First-principles data

| formula | space group | case | method | remark | vertical emission energy for radiative capture of an electron by the defect in charge state +1 [eV] | vertical excitation energy from the defect level to the CBM, initial charge state 0 [eV] | vertical optical emission energy, defect to valence band, charge 0 before capture [eV] | vertical photoionization energy for hole emission from charge state +1 [eV] |
|---|---|---|---|---|---|---|---|---|
| zinc-blende GaAs | F-43m | As on Ga's site next to a vacancy of Ga, net spin 2 μB at charge +1 and 1 μB at charge 0 | HISS | the same atoms are lower as another defect; the spin is unsure; such values missed their lab check | 1.16 | 1.66 | 0.06 | 0.55 |